When a Pt substitutional on Pb in rock-salt lead(II) selenide is calculated with HSE06 hybrid DFT, the nearest-neighbour Pt–Se distance, charge state +2 is 2.52 Å, the off-center displacement of Pt (charge state +2) is 0.05 Å, the nearest-neighbour Pt–Se distance, charge state 0 is 2.50 Å and the off-center displacement of Pt (charge state 0) is 0.00 Å.